compound & symmetry & system & functional & remark & result \\
\hline
CdHgZnSe3 & P1 & neutral Zn vacancy (site 1 of 2), 24-atom cell & DFT-r2SCAN & doubtful: the moment doesn't fit the electron count, so bands are partly filled on this k-mesh & calculated widest gap near the Fermi level 0.760 eV; calculated gap between filled and empty levels 0.000 eV \\
tetragonal BLiMgN$_{2}$(100) & I$\bar{4}$m2, tetragonal & slab thickness = 3.8 Å & DFT-HSE06 & - & mean distance to the nearest neighbour 1.589 Å; distance between the film's outermost nuclei 2.071 Å; shortest distance between two atoms 1.320 Å \\